We ran WC on tetragonal Ca₄P₂O (space group #139) and found that its hole mass (harmonic mean over directions) is 0.518 m_e.
We ran rev-vdW-DF2 on monoclinic ordered Sn₀.₁₂₅Ge₀.₈₇₅S₀.₂₅Se₀.₇₅ (space group #6) (-0.8% biaxial strain in the (001) plane) and found that its hole mass (harmonic mean over directions) is 0.467 m_e, its energy relative to the unstrained cell is 1.021 meV/atom and its mean in-plane stress, positive in tension is -0.790 GPa.
We ran LAK on hexagonal MgFBr (space group #194) (+1.2% uniaxial strain along [1-100]) and found that its hole mass (harmonic mean over directions) is 1.585 m_e, its energy relative to the unstrained cell is 0.049 meV/atom and its uniaxial stress, positive in tension is 0.058 GPa.
We ran GFN1-xTB (tight binding) on WSeS (space group P-6m2) and found that its hole mass (harmonic mean over directions) is 0.725 m_e.
We ran DFT-PBE on orthorhombic Tl₅RbCl₅Br (space group #47) (-0.8% biaxial strain in the (001) plane) (remark: doubtful) and found that its hole mass (harmonic mean over directions) is 0.502 m_e.
We ran revPBE on tetragonal ordered Ga₀.₅Al₀.₅P (space group #115) (+1% biaxial strain in the (001) plane) and found that its hole mass (harmonic mean over directions) is 0.291 m_e.
We ran revPBE on Cs2Ge2Cl3Br3 (space group Cm) (remark: doubtful: the gap is so narrow that the bands may be inverted) and found that its hole mass (harmonic mean over directions) is 0.028 m_e.
When Mg3Ti2O7 (space group Cmc21) is calculated with DFT-PBEsol, the hole mass (harmonic mean over directions) is 0.996 m_e.
We ran rev-vdW-DF2 on orthorhombic PbSnSSe (space group #38) (+1.6% uniaxial strain along [100], other dimensions held) and found that its hole mass (harmonic mean over directions) is 0.156 m_e, its energy relative to the unstrained cell is 1.529 meV/atom and its uniaxial stress, positive in tension is 1.211 GPa.
When orthorhombic ordered Ba₀.₅Sr₀.₅TiO₃ (space group #38) (+1.5% uniaxial strain along [001], other dimensions held) is calculated with DFT (LDA) (remark: doubtful), the hole mass (harmonic mean over directions) is 1.241 m_e.
We ran DFT-PBEsol on trigonal GaY₂N₃ (space group #156) and found that its hole mass (harmonic mean over directions) is 1.871 m_e, its shear modulus (Hill average) is 29.99 GPa, its Young's modulus (Hill average) is 83.20 GPa, its elastic constant C11 is 175.7 GPa and its elastic constant C12 is 88.79 GPa.
We ran DFT (r2SCAN) on monoclinic Ta₃VO₁₀ (space group #6) (+3% biaxial strain in the (001) plane) and found that its hole mass (harmonic mean over directions) is 2.772 m_e, its energy relative to the unstrained cell is 18.06 meV/atom and its mean in-plane stress, positive in tension is 6.919 GPa.
We ran DFT-PBEsol on orthorhombic Ba₄SnZr₅O₁₅ (space group #65) (remark: doubtful) and found that its hole mass (harmonic mean over directions) is 1.289 m_e.
When GaAl2As3 (space group P3m1) (+1.6% uniaxial strain along [1-100], other dimensions held) is calculated with DFT-PBEsol, the hole mass (harmonic mean over directions) is 0.160 m_e, the energy relative to the unstrained cell is 2.298 meV/atom and the uniaxial stress, positive in tension is 2.069 GPa.
When orthorhombic NbW₂ReS₈ (space group #25) (+0.8% uniaxial strain along [001]) is calculated with rev-vdW-DF2, the hole mass (harmonic mean over directions) is 0.721 m_e, the energy relative to the unstrained cell is 0.744 meV/atom and the uniaxial stress, positive in tension is 1.749 GPa.
We ran DFT-PBEsol on rhombohedral PbLa₂ZrO₆ (space group #155) and found that its hole mass (harmonic mean over directions) is 2.135 m_e.
We ran DFT (LDA) on trigonal ordered In₀.₂₅Ga₀.₇₅Se₀.₅S₀.₅ (space group #156) (+1% uniaxial strain along [11-20]) and found that its hole mass (harmonic mean over directions) is 0.213 m_e.
When PbPTe3 (space group P21/c) is calculated with DFT (LDA), the hole mass (harmonic mean over directions) is 0.368 m_e.
We ran DFT (r2SCAN) on tetragonal Al₄NPAs₂ (space group #82) (remark: doubtful) and found that its hole mass (harmonic mean over directions) is 1.199 m_e.
We ran optB86b-vdW on Ta2O5 (space group C2/m) (-1% biaxial strain in the (100) plane) and found that its hole mass (harmonic mean over directions) is 1.276 m_e.
When monoclinic ordered In₀.₇₅Al₀.₂₅N (space group #6) is calculated with rev-vdW-DF2, the hole mass (harmonic mean over directions) is 0.171 m_e.
We ran PBE+D3(BJ) on InGaTe2 (space group P-6m2) (remark: doubtful: the gap is so narrow that the bands may be inverted) and found that its hole mass (harmonic mean over directions) is 0.080 m_e.
We ran DFT-PBE on PbFCl-type SrFCl (remark: doubtful) and found that its hole mass (harmonic mean over directions) is 1.665 m_e.
We ran RPBE+D3+SOC on AgAlO2 (space group R3m) (remark: doubtful) and found that its hole mass (harmonic mean over directions) is 1.454 m_e.